We ran hybrid DFT (HSE06) on the (11-20) surface of KCuCl2 (R-3m) (9.7 Å film) and found that its E_vac − E_CBM is 1.73 eV. We ran r2SCAN+rVV10 on the (110) surface plane of Rb3CoH6 (Fm-3m) (8.9-Å-thick slab) and found that its E_vac − E_CBM is 1.57 eV. When a neutral missing sulfur atom (site 6 of 8) in a sheet of SnTiNb2S8 (cell size N_atoms = 36) is calculated with DFT (r2SCAN), the work function φ is 5.60 eV. We ran hybrid DFT (HSE06) on a neutral Y interstitial in Y4InS2 (P21/m) (28-atom cell) and found that its electronic density of states near the Fermi level (within about 0.4 eV) is 0.491 states/eV per atom. When ordered TaPtAl0.25In0.75 (P-43m) is calculated with DFT-PBEsol (remark: doubtful), the static k value is 28.0. We ran N12 on a sheet of MgSc2Br6 (C2/m) (N = 3 layers) and found that its work function φ is 3.64 eV. We ran AM05 on iron on the silicon site (site 1 of 3) in SiO2 (C2/m) (substitution level 1/12) and found that its total spin moment per cell is 4 μB and its highest spin magnetic moment among all atomic sites is 3.047 μB. When the (010) surface of BaAg (Pnma) (9.7 Å film) is calculated with DFT-PBEsol, the electronic density of states near the Fermi level (within about 0.2 eV) is 0.727 states/eV per atom.